orthorhombic ordered Sr<sub>0.5</sub>Ca<sub>0.5</sub>PbTe<sub>2</sub> [Cmmm, #65] was studied in PBEsol, where its E − E(P2/m ordering) equals -27.54 meV atom⁻¹.

rhombohedral ordered GaSe<sub>0.5</sub>S<sub>0.5</sub> [R3m, #160] (R3m ordered phase, 50% dissimilar pairs) was studied in r2SCAN+D3(BJ), where its E − E(P2/m ordering) equals 2.288 meV atom⁻¹.

Within HISS, triclinic ordered Sr<sub>0.5</sub>Ca<sub>0.5</sub>Sn<sub>0.5</sub>Ge<sub>0.5</sub>Se<sub>2</sub> [P1, #1] (remark: doubtful: it includes the strain energy of another functional's geometry) is found to have an E − E(P2/m ordering) of -39.46 meV atom⁻¹.

orthorhombic ordered Li<sub>0.5</sub>Na<sub>0.5</sub>BiTe<sub>2</sub> [Imma, #74] (Imma ordered phase, 62% dissimilar pairs) was studied in SOGGA (remark: doubtful: it includes the strain energy of another functional's geometry), where its E − E(P2/m ordering) equals 56.02 meV atom⁻¹.

Within PET-OMat-S (machine-learned potential), orthorhombic AuRb<sub>4</sub>I<sub>2</sub>Cl [Cmmm, #65] is found to have an E − E(P2/m ordering) of 10.67 meV atom⁻¹.

triclinic Sr<sub>4</sub>PSbICl [P1, #1] was studied in SG4 (remark: doubtful: it includes the strain energy of another functional's geometry), where its E − E(P2/m ordering) equals 3.854 meV atom⁻¹.

Within HSE06, orthorhombic CdSrBa<sub>2</sub>Te<sub>4</sub> [Imma, #74] (Imma ordered phase, 46% dissimilar pairs) is found to have an E − E(P2/m ordering) of 0.111 meV atom⁻¹.

magnesium lead tin telluride (MgPbSn₂Te₄) [#74] (Imma chemical order, 46% hetero-pairs) was studied in GAM, where its E − E(P2/m ordering) equals 0.030 meV atom⁻¹.

orthorhombic Y<sub>4</sub>SiPTeSe [Imma, #74] (C2/m ordered phase, 50% dissimilar pairs) was studied in LDA (remark: doubtful: it includes the strain energy of another functional's geometry), where its E − E(P2/m ordering) equals 1.289 meV atom⁻¹.

Within MS0, orthorhombic Sn<sub>2</sub>CdPbSe<sub>4</sub> [Imma, #74] (remark: doubtful: it includes the strain energy of another functional's geometry) is found to have an E − E(P2/m ordering) of 0.049 meV atom⁻¹.

Within MACE-MPA-0 (machine-learned potential), SrCd2YTe4 [Imma] (Imma order with 46% unlike pairs) is found to have an E − E(P2/m ordering) of -0.749 meV atom⁻¹.

Within PBE0, ZrSnPt2Se8 [Pm] (remark: doubtful: it includes the strain energy of another functional's geometry) is found to have an E − E(P2/m ordering) of -25.60 meV atom⁻¹.

BaSrCdLaTe4 [Imma] (Imma order with 50% unlike pairs) was studied in SevenNet-0 (machine-learned potential), where its E − E(P2/m ordering) equals 0.173 meV atom⁻¹.

Within AM05, monoclinic PtV<sub>2</sub>Nb<sub>2</sub> [Cm, #8] (remark: doubtful: it includes the strain energy of another functional's geometry) is found to have an E − E(P2/m ordering) of -20.06 meV atom⁻¹.

triclinic Sn<sub>2</sub>AgScSe<sub>4</sub> [P1, #1] was studied in PBEsol, where its E − E(P2/m ordering) equals -21.94 meV atom⁻¹.

orthorhombic ScY<sub>2</sub>LaP<sub>4</sub> [Imma, #74] (Imma ordered phase, 62% dissimilar pairs) was studied in r²SCAN, where its E − E(P2/m ordering) equals 11.32 meV atom⁻¹.

triclinic PbCdCs<sub>2</sub>O<sub>4</sub> [P-1, #2] was studied in PBEsol, where its E − E(P2/m ordering) equals -6.195 meV atom⁻¹.

triclinic PtZr<sub>2</sub>HfSe<sub>8</sub> [P1, #1] was studied in rev-vdW-DF2, where its E − E(P2/m ordering) equals 12.94 meV atom⁻¹.

Sc₄AsTeSeS [Imma] (Imma chemical order, 100% hetero-pairs) was studied in HSE06 (remark: doubtful: it includes the strain energy of another functional's geometry), where its E − E(P2/m ordering) equals 4.790 meV atom⁻¹.

Within PBEsol, orthorhombic ordered Au<sub>2</sub>Sn<sub>0.5</sub>Ge<sub>0.5</sub>Sb [Imma, #74] (Imma ordered phase, 62% dissimilar pairs) (remark: doubtful) is found to have an E − E(P2/m ordering) of 0.597 meV atom⁻¹.

rhombohedral ScCdMgN [R3m, #160] was studied in HISS (remark: doubtful: it includes the strain energy of another functional's geometry), where its E − E(P2/m ordering) equals -145.9 meV atom⁻¹.

tetragonal PtTiO<sub>4</sub> [P-42<sub>1</sub>m, #113] was studied in SevenNet-l3i5 (machine-learned potential), where its E − E(P2/m ordering) equals 32.09 meV atom⁻¹.

orthorhombic InLaCa<sub>2</sub>S<sub>4</sub> [Imma, #74] (Imma ordered phase, 62% dissimilar pairs) was studied in PBEsol, where its E − E(P2/m ordering) equals 8.228 meV atom⁻¹.

Within optB88-vdW, monoclinic ordered Sc<sub>0.75</sub>Al<sub>0.25</sub>N [C2/m, #12] is found to have an E − E(P2/m ordering) of -9.717 meV atom⁻¹.